At the HSE level, a neutral V(Ag) center (site 2 of 3) in Mg4Ag3In (space group P4/mmm) (64 atoms/cell) shows a D(E) averaged from about 0.4 eV below to about 0.4 eV above E_F of 0.237 states/eV per atom. At the r²SCAN level, the (11-20) Co3Pd2Ni3 surface (space group R3m) (film 6.4 angstroms in thickness) shows a nearest-neighbor distance averaged over all atoms of 2.406 Å, a vertical distance between the film's topmost and bottommost nuclei of 5.534 Å and a closest atom–atom distance of 2.282 Å. At the GGA-PBEsol level, Cu5AgSn2Sb2 (space group Pm) shows a polycrystalline longitudinal sound velocity of 3.690 km/s, an isotropic aggregate V_S of 1.313 km/s and a Debye temperature from elastic wave velocities of 171.7 K. At the r²SCAN level, an Ir(Ge) center (10-fold site) in Nb5Ge3 (space group Fmmm) (1-in-12 replacement) (remark: doubtful) shows a substitution energy E_sub of 0.67 eV.